When cubic ZrCu4Al (F-43m, cubic) is calculated with r²SCAN, the G-modulus is 47.7 GPa, the E-modulus is 129 GPa, the negative ratio of transverse to axial strain is 0.36, the crystal density is 7.49 g cm⁻³, the bulk modulus (K) is 149 GPa and the elastic anisotropy (universal index) is 1.5. When Mn6GeSi (P4/mmm) is calculated with r²SCAN, the G-modulus is 75.0 GPa, the E-modulus is 175 GPa, the negative ratio of transverse to axial strain is 0.17, the crystal density is 6.74 g cm⁻³, the bulk modulus (K) is 87.5 GPa and the elastic anisotropy (universal index) is 0.57.